First-principles data

According to PBEsol, MoNiGe in #62 has an enthalpy of formation of -0.25 eV/atom.

At the r2SCAN level, LaNiGe in #194 shows an enthalpy of formation of -0.75 eV/atom.

According to PBEsol, Ca2AlGeP in #11 has an enthalpy of formation of -0.78 eV/atom.

At the r2SCAN level, ordered GaP0.5Sb0.5 in #26 shows an enthalpy of formation of -0.31 eV/atom.

According to PBEsol, HfZr2Ti4N7 in #160 has an enthalpy of formation of -1.88 eV/atom.

At the LDA level, BeSiAs2 in #31 (remark: doubtful: it includes the strain energy of another functional's geometry) shows an enthalpy of formation of -0.15 eV/atom.

At the PBEsol level, Ga7N4P3 in #160 shows an enthalpy of formation of -0.26 eV/atom.

At the PBEsol level, Pb5STe3Se in #44 shows an enthalpy of formation of -0.41 eV/atom.

According to r2SCAN, TaVCrC2 in R3m has an enthalpy of formation of -0.38 eV/atom.

At the AM05 level, SrRu2O6 in #162 (remark: doubtful: it includes the strain energy of another functional's geometry) shows an enthalpy of formation of -1.44 eV/atom.

At the r2SCAN level, CaIrSn3 in I4mm shows an enthalpy of formation of -0.42 eV/atom.

At the rVV10 level, Ba2Ru2AsP in Imma (remark: doubtful: it includes the strain energy of another functional's geometry) shows an enthalpy of formation of -0.67 eV/atom.

According to r2SCAN+D3(BJ), an atomically thin sheet of HfZrTiTe6 in #8 (1 monolayer) has an enthalpy of formation of -0.84 eV/atom.

According to rev-vdW-DF2, Ti4Fe in #87 (remark: doubtful: it includes the strain energy of another functional's geometry) has an enthalpy of formation of -0.18 eV/atom.

At the HSE06 level, Ru2Ni3Pt5Pd2 in #44 (remark: doubtful) shows an enthalpy of formation of -0.14 eV/atom.

According to HSE06, La2NiSb in #62 (remark: doubtful: it includes the strain energy of another functional's geometry) has an enthalpy of formation of -0.93 eV/atom.